Computed values

- Ir2CoAl4 (R-3m), (0001) facet, 6.6 Å thick film: HISS+SOC (remark: doubtful: it includes the strain energy of another functional's geometry) surface energy 1.72 J/m²
- Au4Al (P2_13), (001) facet, 3.5 Å thick film: MACE-MPA-0 (machine-learned potential) surface energy 0.73 J/m²